DFT results

formula; system; theory; remark; E_ads before reaction (negative = bound) [eV]; reaction energy from separated reactants to separated products [eV]; energy of the separated products relative to the separated reactants, at the best site found [eV]; energy of reaction from isolated reactants to adsorbed products, before any product desorbs [eV]; desorption energy of the gaseous product [eV]
α-cristobalite SiO2(101) with 4.9 single silanols per nm²; "reaction O-Ta(NMe2)4* + H2O → O-Ta(NMe2)3(OH)* + HNMe2 (co-reactant's ligand exchange; following O-H* + Ta(NMe2)5 → O-Ta(NMe2)4* + HNMe2; the grafted Ta is bonded to one O of the surface), 1.63 nm² cell"; r2SCAN+rVV10; not checked against measurements; -0.70; -0.43; -0.67; -1.45; 1.02